{"compound": "ScAlO3 perovskite", "space_group": "Pnma", "system": "As substituting for Al, 1 in 8", "method": "PBEsol", "computed largest spacing between adjacent energy levels near the Fermi level [eV]": 2.684, "computed HOMO-LUMO energy gap ΔEHL [eV]": 2.684}
{"compound": "PbFCl-type CaFCl", "system": "neutral F vacancy, 24-atom supercell at +1.2% (001) epitaxial strain", "method": "GW (G₀W₀@r2SCAN)", "computed largest spacing between adjacent energy levels near the Fermi level [eV]": 4.768, "computed HOMO-LUMO energy gap ΔEHL [eV]": 2.755}
{"compound": "Al2PAs", "space_group": "Pca21", "method": "LDA", "CBM effective mass [m₀]": 0.11}
{"compound": "BaAgGa3 intermetallic", "space_group": "I4mm", "system": "(100) face, 9.0 Å thick", "method": "HSEsol", "remark": "doubtful: it includes the strain energy of another functional's geometry", "E_surf [J/m²]": 0.8}
{"compound": "CsScHgF6 (cesium scandium mercury fluoride)", "space_group": "P312", "system": "neutral Ne interstitial, 27 atoms/cell", "method": "HSE06", "computed largest spacing between adjacent energy levels near the Fermi level [eV]": 5.439, "computed HOMO-LUMO energy gap ΔEHL [eV]": 5.439}
{"compound": "TaTe2 (tantalum telluride)", "system": "vanadium at the Ta position in a sheet, 1 of 12 replaced", "method": "PBEsol", "ΔE_sub [eV]": 0.0}
{"compound": "ZnGa4As4S", "space_group": "R3m", "system": "(11-20) surface, 6.0 Å film", "method": "PBEsol", "computed minimum vertical band gap [eV]": 0.513}
{"compound": "Sn2SiGe3(100) slab", "space_group": "I-4m2", "system": "8.4 Å film with H-terminated surfaces", "method": "HSE06", "remark": "doubtful: this k-mesh is coarse for a metal", "ionization potential (IP) [eV]": 4.7}
{"compound": "Ta2Mo2S5Se3", "space_group": "P3m1", "system": "neutral Se vacancy (site 2 of 3), 48-atom cell, from the pure elements", "method": "r2SCAN+SOC", "remark": "doubtful: it includes the strain energy of another functional's geometry", "defect formation energy [eV]": 3.0}
{"compound": "LiScIrSb", "space_group": "F-43m", "method": "PBEsol", "C44 [GPa]": 96.47, "Poisson's ratio (Voigt–Reuss–Hill average)": 0.278, "aggregate compressional wave velocity VP [km/s]": 4.883, "polycrystalline transverse sound velocity [km/s]": 2.709, "Debye temperature derived from elastic moduli [K]": 355.0}
{"compound": "BaZnO2 (barium zinc oxide)", "space_group": "Pna21", "system": "(110) face, 9.6 Å thick", "method": "PBEsol", "electron affinity χ [eV]": 1.3}
{"compound": "VNi2Te3", "space_group": "P21/m", "method": "LDA", "density of states N(E) averaged over approximately EF ± 0.4 eV [states/eV per atom]": 0.712}
{"compound": "Ge5Si2C", "space_group": "Cm", "system": "neutral C vacancy, 32-atom supercell, elemental reference states", "method": "PBEsol", "defect formation energy [eV]": -1.2}
{"compound": "K2MgH3F", "space_group": "Immm", "system": "(100) surface, 9.9 Å film", "method": "SOGGA", "remark": "doubtful: it includes the strain energy of another functional's geometry", "E_surf [J/m²]": 0.4}
{"compound": "NaLiZnSe2 (sodium lithium zinc selenide)", "space_group": "C2/m", "method": "SevenNet-0 (machine-learned potential)", "V/N [Å3/atom]": 23}
{"compound": "TaW2MoSe8 (tantalum tungsten molybdenum selenide)", "space_group": "Cm", "system": "neutral W vacancy (site 1 of 2), 24-atom supercell, elemental reference states", "method": "PET-OMat-S (machine-learned potential)", "remark": "doubtful: it includes the strain energy of another functional's geometry", "defect formation energy [eV]": 4.5}
{"compound": "delta′-SrSiO3", "space_group": "P21/c", "system": "H substituting for O (site 3 of 6), 1 in 24", "method": "MS1", "remark": "doubtful: it includes the strain energy of another functional's geometry", "ΔE_sub [eV]": 6.6}
{"compound": "monoclinic VTe2", "space_group": "C2/m", "system": "sheet, 1 layer", "method": "HSE03", "computed E_gap [eV]": 0.0}
{"compound": "AgIn2AsS2", "space_group": "I-4m2", "system": "Se at the As position, 1 of 5 replaced", "method": "PBEsol", "computed HOMO-LUMO energy gap ΔEHL [eV]": 0.000}
{"compound": "Sc4TeSe3", "space_group": "Pmmm", "method": "r2SCAN", "lattice parameter along the a axis [angstrom]": 3.941, "b-axis lattice constant [angstrom]": 5.587, "c-axis length [angstrom]": 7.885}
{"compound": "GaAlS3 (gallium aluminum sulfide)", "space_group": "P1", "method": "r2SCAN", "lattice parameter along the a axis [angstrom]": 3.623, "b-axis lattice constant [angstrom]": 6.996, "c-axis length [angstrom]": 7.935}
{"compound": "Cs4RuO4 (cesium ruthenium oxide)", "space_group": "I4/m", "method": "BEEF-vdW", "remark": "not the ground state", "largest local spin magnetic moment μ_spin [Bohr magnetons]": 1.302}
{"compound": "Ti3Fe2Ga intermetallic", "space_group": "P4/mmm", "method": "rMS-RPBEl", "remark": "doubtful: it includes the strain energy of another functional's geometry", "formation energy from the elements [eV/atom]": -0.4}
{"compound": "GaAlAs2 (gallium aluminum arsenide)", "space_group": "P-3m1", "system": "(11-20) face, 11.2 Å thick", "method": "r2SCAN", "density of states N(E) averaged over approximately EF ± 0.2 eV [states/eV per atom]": 0.323}
{"compound": "Sc3CoIn intermetallic", "space_group": "P63/mmc", "system": "(10-10) face, 5.9 Å thick", "method": "r2SCAN+rVV10", "computed E_gap [eV]": 0.0}
{"compound": "CsNaGeF6", "space_group": "C2", "method": "r2SCAN", "strong-absorption onset (α = 10 μm⁻¹) [eV]": 8.063, "reflectance at 589 nm [%]": 2.524, "n(589 nm)": 1.378, "589 nm extinction coefficient": 0.000, "n(193 nm)": 1.478, "193 nm extinction coefficient": 0.000}
{"compound": "YRhPt2 intermetallic", "space_group": "P4/mmm", "system": "neutral Pt-on-Y antisite defect, 32 atoms/cell", "method": "HSE06", "density of states N(E) averaged over approximately EF ± 0.4 eV [states/eV per atom]": 0.696}
{"compound": "Ba4Sr2O5N", "space_group": "C2", "system": "two dopants in close proximity", "method": "B3LYP", "total magnetic moment per cell [Bohr magnetons]": 2, "largest local spin magnetic moment μ_spin [Bohr magnetons]": 0.937}
{"compound": "Rb2NaMnH6 (rubidium sodium manganese hydride)", "space_group": "P-3m1", "system": "neutral Mn vacancy, 60 atoms/cell", "method": "HISS", "remark": "doubtful: differences from other cells or methods may come from unequal k-meshes, smearings or other settings", "largest local spin magnetic moment μ_spin [Bohr magnetons]": 2.713}
{"compound": "RbEuS2 (rubidium europium sulfide)", "space_group": "R-3m", "method": "HSE06", "remark": "doubtful", "computed E_gap [eV]": 1.1}
{"compound": "BaAg2Ge2 (barium silver germanide)", "space_group": "I4/mmm", "system": "(100) face, 6.8 Å thick", "method": "optPBE-vdW", "remark": "doubtful: it includes the strain energy of another functional's geometry", "E_surf [J/m²]": 0.8}
{"compound": "TaMo15 intermetallic", "space_group": "Pm-3m", "method": "HSE03", "density of states N(E) averaged over approximately EF ± 0.4 eV [states/eV per atom]": 0.466}